First-principles data

| compound | symmetry | system | method | d_NN(Zr) at the dislocation core, q = +1 [Å] | Löwdin charge on Zr at the dislocation core in charge state +1 [e] | local magnetic moment of Zr at the dislocation core, charge state +1 (Hirshfeld partitioning) [Bohr magnetons] | distance r from the core center, most stable site, charge state +1 [Å] | excess Voronoi cell volume in the defect-free core at its preferred segregation site (charge state +1) [%] |
|---|---|---|---|---|---|---|---|---|
| Si | Fd-3m | Zr on an interstitial site at the Shockley partial with a 90° angle between Burgers vector and dislocation line, Burgers vector 1/6⟨112⟩, line along ⟨110⟩, glide plane (111), core structure: glide set, with the double-period reconstruction, one defect per 15.4 Å of line | r²SCAN | 2.57 | 0.31 | 0.35 | 1.8 | 3.1 |